Computed values

With HSE06, we obtain for a S dopant on an O site (S_O) (3-fold site) in Gd7O12 (R-3) (sublattice concentration 1/24) a computed widest gap near the Fermi level of 4.584 eV, a computed gap between filled and empty levels of 4.584 eV, a net spin moment of the cell of 98 μB and a largest spin moment on one atom of 6.933 μB.
Calculations on a neutral N vacancy (site 1 of 4) in Y6ScAlN8 (P2/m) (32-atom cell) with HSE06 yield a computed widest gap near the Fermi level of 0.689 eV and a computed gap between filled and empty levels of 0.000 eV.
Calculations on a Cd dopant on a Tl site (Cd_Tl) (site 2 of 2) in YTl2InBr6 (R3) (sublattice concentration 1/6) with DSH (remark: doubtful) yield a computed widest gap near the Fermi level of 1.916 eV.
Calculations on a Br dopant on a Se site (Br_Se) (next to 1 La, 3 Na and 2 Y) in Na2LaYSe4 (P2/m) (sublattice concentration 1/16) with r2SCAN yield a computed widest gap near the Fermi level of 2.329 eV and a computed gap between filled and empty levels of 0.000 eV.